Simulation summary

[DFT-PBEsol] InGa4Bi (space group F-43m, cubic): density of states N(E) averaged over approximately EF ± 0.4 eV = 0.465 states/eV per atom
[DFT-r2SCAN] MoAl12 (space group Im-3, cubic), substitutional Ni impurity at the Al site, 4.17% Ni substitution: density of states N(E) averaged over approximately EF ± 0.4 eV = 0.437 states/eV per atom